{"formula": "V5Ru2Rh", "sg": "I4/mmm, No. 139", "xc": "r2SCAN", "Bader partial charge averaged over V sites [e]": 0.82, "Bader partial charge averaged over Ru sites [e]": -1.36, "Bader partial charge averaged over Rh sites [e]": -1.40}
{"formula": "BaNi3Au2", "sg": "P6/mmm, No. 191", "xc": "r2SCAN", "Bader partial charge averaged over Ba sites [e]": 1.27, "Bader partial charge averaged over Ni sites [e]": 0.03, "Bader partial charge averaged over Au sites [e]": -0.68}
{"formula": "La8CO4N3", "sg": "R-3m, No. 166", "xc": "r2SCAN", "Bader partial charge averaged over La sites [e]": 1.69, "Bader partial charge averaged over C sites [e]": -2.05, "Bader partial charge averaged over O sites [e]": -1.47, "Bader partial charge averaged over N sites [e]": -1.85}
{"formula": "La3PS2", "sg": "P-3m1, No. 164", "xc": "r2SCAN+rVV10", "Bader partial charge averaged over La sites [e]": 1.63, "Bader partial charge averaged over P sites [e]": -1.82, "Bader partial charge averaged over S sites [e]": -1.53}
{"formula": "Ag6TcCl12", "sg": "R-3, No. 148", "xc": "r2SCAN+rVV10", "Bader partial charge averaged over Ag sites [e]": 0.72, "Bader partial charge averaged over Tc sites [e]": 1.70, "Bader partial charge averaged over Cl sites [e]": -0.50}
{"formula": "Zr3BSe2", "sg": "Fddd", "xc": "r2SCAN", "Bader partial charge averaged over Zr sites [e]": 1.61, "Bader partial charge averaged over B sites [e]": -2.16, "Bader partial charge averaged over Se sites [e]": -1.33}
{"formula": "V5Te4", "sg": "C2/m", "xc": "r2SCAN", "Bader partial charge averaged over V sites [e]": 0.76, "Bader partial charge averaged over Te sites [e]": -0.95}
{"formula": "BaSrCdSb2", "sg": "Cmc2_1, No. 36", "xc": "r2SCAN+rVV10", "Bader partial charge averaged over Ba sites [e]": 1.33, "Bader partial charge averaged over Sr sites [e]": 1.38, "Bader partial charge averaged over Cd sites [e]": 0.12, "Bader partial charge averaged over Sb sites [e]": -1.41}